{"formula": "La₂Zn₂Zr₃", "sg": "R3m, #160", "xc": "PBEsol", "ΔH_f [eV/atom]": -0.08}
{"formula": "Ca2ZnO3", "sg": "P-3m1", "xc": "r2SCAN", "orientationally averaged effective hole mass (harmonic average) [m_0]": 0.929}